DFT results

1. LaKSiS4 (P21, monoclinic), neutral H(i), 28-atom supercell: r2SCAN meta-GGA largest atomic shift in the host crystal 0.344 Å
2. CoTi6S2 (P31m, trigonal): r2SCAN meta-GGA DOS near E_F (about ±0.4 eV) 0.679 states/eV per atom
3. CaRbH2F (P4/mmm, tetragonal), Ba(Rb), 1 of 6 replaced: PET-OMat-S (machine-learned potential) substitution energy E_sub -0.25 eV
4. In4Ag(110) (I4/mmm, tetragonal), 4.6 Å thick film: DFT-LDA (remark: doubtful: it includes the strain energy of another functional's geometry) surface energy 0.67 J m-2
5. LaFeAl11 (P-1), neutral La interstitial, 26-atom cell: GGA-PBEsol DOS near E_F (about ±0.4 eV) 0.517 states/eV per atom
6. GaAl4As3Sb2 (I-4m2), Sn substituting for Al (site 1 of 2), 1 in 20: MS0 (remark: doubtful: it includes the strain energy of another functional's geometry) substitution energy E_sub 1.62 eV
7. PdPt2Ca3Sr (R3m, rhombohedral): PET-OMat-S (machine-learned potential) formation energy from the elements -0.75 eV/atom
8. CaZnIn (P-62m), (10-10) surface, 18.8 Å film: HSE06 hybrid DFT (remark: doubtful: it includes the strain energy of another functional's geometry) surface energy 0.73 J m-2
9. PbRhTiLi (F-43m, cubic): EV93 E_onset (α = 10 μm⁻¹) 1.383 eV, reflectance R at λ = 589 nm 59.46 %, index of refraction n for 589 nm light 4.144, optical constant k at λ = 589 nm 3.799, index of refraction n for 193 nm light 1.337, optical constant k at λ = 193 nm 2.088
10. AuBe12 (I4/mmm, tetragonal), neutral v(Be) (site 2 of 3), 52-atom supercell, Au-rich conditions: r2SCAN meta-GGA energy of formation 0.17 eV
11. HfSTe, Ti(Hf) (12-fold site) in a sheet, 1 of 12 replaced: GGA-PBEsol calculated highest occupied to lowest unoccupied eigenvalue gap 0.000 eV
12. CsC2N5 (C2/c, monoclinic): r2SCAN meta-GGA cell volume per atom 17.3 Å^3/atom